First-principles data

| crystal | case | functional | remark | estimated kinetic energy of outward center-of-mass motion of escaped OH for a recoil of 7.275 eV [eV] | estimated kinetic energy of outward center-of-mass motion of escaped OH for a recoil of 7.675 eV [eV] | estimated kinetic energy of outward center-of-mass motion of escaped OH for a recoil of 8.43 eV [eV] |
|---|---|---|---|---|---|---|
| hydroxylated m-ZrO2 (001) bearing 7.5 bridge-bonded OH groups per nm² | recoil ejection of OH from the surface, OH with 2 O-Zr bonds to the surface given a translational kick straight out along the normal, its O starting 0.48 Å under the highest atom, in a 1.07 nm² cell at 0 K | r²SCAN molecular dynamics | not checked against measurements | 0.11 | 0.44 | 1.25 |